Crystal  Space group  Functional  Result  observed
ordered AgGa₀.₅Al₀.₅  Pmm2, No. 25  r²SCAN  plasma frequency 6.74 eV; rms Fermi velocity 10.9 ×10⁵ m/s; resistivity times mean free path 12.2 ×10⁻¹⁶ Ω m²; lowest plasma frequency 6.32 eV; highest plasma frequency 7.34 eV; resistivity times mean free path along best axis 10.8 ×10⁻¹⁶ Ω m²  -
hexagonal tungsten disilicide  -  r²SCAN  r2SCAN gap without the coupling 0.13 eV  WSi2 (hexagonal, P6222): band gap = 0.4 eV (film, from temperature dependence of resistivity, resistivity versus temperature)
Zn₆Au₅Ni  Immm, No. 71  r²SCAN  states at the Fermi level per eV per atom of its element (Ni 3d) 0.61; states at the Fermi level per eV per atom of its element (Au 5d) 0.056; states at the Fermi level per eV per atom of its element (Zn 3d) 0.005  -
TiSr₂GeO₆  Fm-3m, No. 225  r²SCAN  shear modulus 127 GPa; Young's modulus 312 GPa; Poisson ratio 0.23; density 5.69 g/cm³; hydrostatic bulk modulus 194 GPa; universal anisotropy index 0.08  -
ZnAu₂Y  Fm-3m, No. 225  r²SCAN  wavelength (dip in reflectance) 390 nm; reflectance (dip in reflectance) 34 %  -
CaYCu4  Immm  r²SCAN  width of hyperbolic range 0.00 eV; mean interband ε2 from 800 to 2500 nm 34  -
C₃₀H₃₄  P-1, No. 2  r²SCAN+rVV10  mean Bader basin volume (C) 9.6 Å³; mean Bader basin volume (H) 6.9 Å³  -
HfCu₂TeSe₂  C2/m, No. 12  r²SCAN  bulk over shear modulus 1.92; longitudinal sound speed 3.25 km/s; transverse sound speed 1.80 km/s; mean sound speed 2.01 km/s; Debye temperature 210 K; minimum lattice thermal conductivity 0.47 W/(m K)  -
SrCrO₅As  C2/c, No. 15  HSE  calculated least direct gap 3.41 eV  -
Ir₅Ca₂Si₄  Fmmm, No. 69  r²SCAN  unscreened plasma energy of free electrons 4.04 eV; least unscreened plasma energy over polarisations 1.99 eV; lowest plasmon 19.26 eV; plasmonic quality −ε1/ε2 at 633 nm 0.12; sunlight absorbed by an opaque piece 45 %; daylight through a 10 nm film 36 %  -
In₂BaTe₄  I4/m, No. 87  r²SCAN+rVV10  hole mass (in the ab plane) 1.4 m_e; hole mass (along c) 0.30 m_e  -
Hg₂SiS₄  I-42m, No. 121  HSE  calculated band gap 2.22 eV  -
PdNi₂Cs₂S₄  Fmmm, No. 69  r²SCAN+rVV10  mean Bader basin volume (Cs) 34.6 Å³; mean Bader basin volume (Ni) 13.4 Å³; mean Bader basin volume (Pd) 19.1 Å³; mean Bader basin volume (S) 25.7 Å³  -
YOBr  P4/nmm  r²SCAN+rVV10  bulk modulus 41 GPa  -
AlPtLaSi₂  I4mm, No. 107  r²SCAN  interband ε2 (0.5 eV) 52; interband ε2 (0.75 eV) 23; interband ε2 (1 eV) 17; interband ε2 (1.25 eV) 21; interband ε2 (1.5 eV) 26; interband ε2 (2 eV) 23  -
PuPoO₄  I4₁/amd, No. 141  r²SCAN+U  energy above hull 39 meV/atom; density 10.74 g/cm³  -
SnMnSbO₆  C2/c, No. 15  r²SCAN+U  other spins edge below the valence band top 0.20 eV; other spins edge above the conduction band bottom 1.97 eV  -
Ga₂V₃Nb  C2/m, No. 12  r²SCAN  volume 14.6 Å³/atom  -
Zn₄ScY  Immm, No. 71  r²SCAN  nearest neighbours (Zn–Zn) 2.52 Å; nearest neighbours (Sc–Zn) 2.98 Å; nearest neighbours (Y–Zn) 2.99 Å  -
BiSb₂  C2/m, No. 12  r²SCAN+rVV10  electrons per atom (filled shells, Bi 6s) 1.9; band centre from the Fermi level (filled shells, Bi 6s) -10.99 eV; electrons per atom (filled shells, Bi 6p) 3.1; band centre from the Fermi level (filled shells, Bi 6p) -2.76 eV; electrons per atom (filled shells, Sb 5s) 1.8; band centre from the Fermi level (filled shells, Sb 5s) -9.33 eV  -
chopinite Mg3(PO4)2  P21/c  r²SCAN + spin-orbit coupling  r2SCAN gap with the coupling 5.94 eV  -
PtIrNiHf  Pmmm, No. 47  r²SCAN  mean interband ε2 from 800 to 2500 nm 24  -
Y₂Sc₂CBi₂  I4/mmm, No. 139  r²SCAN  net moment 0.21 μB/atom  -
CuSr₂AsP  Pmmn, No. 59  r²SCAN+rVV10  electrons per atom (filled shells, P 3p) 4.7; band centre from the Fermi level (filled shells, P 3p) -2.04 eV  -